First-principles data

According to r²SCAN, Pb7Ge5O16 in Pm has an average distance from Pb to its 3 nearest neighbors of 2.238 angstrom and an average distance from Ge to its 3 nearest neighbors of 1.953 angstrom.